Compound, Symmetry, Theory, Result
V9Se8, P1, r²SCAN, formation energy -0.90 eV/atom
RbMnF4·H2O, C2/c, r2SCAN+U, mean phonon frequency (Rb) 78 cm-1; mean phonon frequency (Mn) 295 cm-1; mean phonon frequency (O) 398 cm-1; mean phonon frequency (H) 1701 cm-1; mean phonon frequency (F) 273 cm-1